Within r2SCAN+U, Mn3(P2O7)2 (space group P2_1/c, monoclinic) is found to have a calculated band gap E_g of 0.35 eV.
Within HSE06, Li2Pt2H5 (space group Imma) is found to have a calculated band gap E_g of 0.00 eV.
Within HSE06, CaB2C6 (space group P6/mmm, hexagonal) is found to have a calculated band gap E_g of 0.00 eV.
Within HSE06, In2Cr3O8 (space group C2/m) is found to have a calculated band gap E_g of 0.77 eV.